Simulation summary

- Al2GeTe [I-42d]: HSE06 calculated bandgap 1.7 eV
- MoNbS3Se [Pm], nanosheet, 4 layers thick: HSE06+D3(BJ) calculated bandgap 0.0 eV
- silver gold gallium oxide AgAu3Ga4O8 [R-3m]: PBE0+SOC calculated bandgap 1.9 eV
- PbK2Ge2Se4 [C2/m]: B3PW91 calculated bandgap 1.7 eV